At the SevenNet-0 (machine-learned potential) level, the (010) surface of Ti4CN3 in C2/m (7.5 Å film) shows a surface energy of 2.75 J/m2.
At the EAM (force field) level, the (110) surface of Cu in Fm-3m (5.0 Å film) shows a surface energy of 1.41 J/m2. In experiments on Cu (Fm-3m), the mean surface energy is 1.75 J/m² (in ultra high vacuum or helium).
According to DFT-PBE, the Zn2Al5 (100) surface in C2/m, #12 (14.1 Å thick layer) has a surface energy of 0.74 J/m2.
According to PET-OMat-S (machine-learned potential), the MnFe2 (001) surface in Fmmm, #69 (6.0 Å thick layer) has a surface energy of 2.50 J/m2.